{"compound": "ScCo3Si7", "space_group": "R-3c", "method": "DFT-r2SCAN", "interband ε2 (3 eV)": 20, "interband ε2 (5 eV)": 17}
{"compound": "La2ScRh4P3", "space_group": "P-4m2", "method": "DFT-r2SCAN", "interband ε2 (3 eV)": 16, "interband ε2 (5 eV)": 9.5}
{"compound": "Ti4CoNiP2", "space_group": "Pm", "method": "DFT-r2SCAN", "interband ε2 (0.5 eV)": 60, "interband ε2 (0.75 eV)": 50, "interband ε2 (1 eV)": 38, "interband ε2 (1.25 eV)": 26, "interband ε2 (1.5 eV)": 24, "interband ε2 (2 eV)": 19}
{"compound": "TiNiRhGa", "space_group": "F-43m", "method": "DFT-r2SCAN", "interband ε2 (0.5 eV)": 138, "interband ε2 (0.75 eV)": 61, "interband ε2 (1 eV)": 28, "interband ε2 (1.25 eV)": 14, "interband ε2 (1.5 eV)": 17, "interband ε2 (2 eV)": 21}